Task: estimate the r2SCAN+rVV10 result for Hg₂SIBr [C2/m].
Answer: mean Bader charge on mercury atoms 0.58 e, mean Bader charge on sulfur atoms -0.44 e, mean Bader charge on iodine atoms -0.34 e and mean Bader charge on bromine atoms -0.38 e

Task: estimate the r2SCAN+rVV10 result for KCrP2Se2S5 [C2].
Answer: mean Bader charge on potassium atoms 0.87 e, mean Bader charge on chromium atoms 1.36 e, mean Bader charge on phosphorus atoms 1.29 e, mean Bader charge on selenium atoms -0.45 e and mean Bader charge on sulfur atoms -0.78 e

Task: estimate the r2SCAN+rVV10 result for AuKGeS₃ [P2₁/c].
Answer: mean Bader charge on potassium atoms 0.84 e, mean Bader charge on gold atoms 0.06 e, mean Bader charge on germanium atoms 1.40 e and mean Bader charge on sulfur atoms -0.77 e

Task: estimate the r2SCAN+rVV10 result for Sn₂Cd₂Sb₃P [C2].
Answer: mean Bader charge on cadmium atoms 0.42 e, mean Bader charge on tin atoms 0.54 e, mean Bader charge on antimony atoms -0.37 e and mean Bader charge on phosphorus atoms -0.81 e

Task: estimate the DFT (r2SCAN) result for In₂AuBa₈ [C2/m].
Answer: mean Bader charge on barium atoms 0.83 e, mean Bader charge on gold atoms -2.22 e and mean Bader charge on indium atoms -2.21 e

Task: estimate the DFT (r2SCAN) result for Al₂Au₃Sr [Cmcm].
Answer: mean Bader charge on strontium atoms 1.47 e, mean Bader charge on gold atoms -1.72 e and mean Bader charge on aluminum atoms 1.84 e

Task: estimate the DFT (r2SCAN) result for ZrHfY₂As₄ [P2/m].
Answer: mean Bader charge on yttrium atoms 1.75 e, mean Bader charge on hafnium atoms 1.80 e, mean Bader charge on zirconium atoms 1.73 e and mean Bader charge on arsenic atoms -1.76 e

Task: estimate the DFT (r2SCAN) result for Au₃Ag₂ [P-1].
Answer: mean Bader charge on silver atoms 0.22 e and mean Bader charge on gold atoms -0.15 e